{"formula": "K2Ca2Si2O7", "sg": "No. 194", "xc": "DFT-HSE06", "theoretical smallest direct gap [eV]": 4.42}
{"formula": "CuAl3P2Se2", "sg": "No. 115", "xc": "DFT-HSE06", "theoretical smallest direct gap [eV]": 1.89}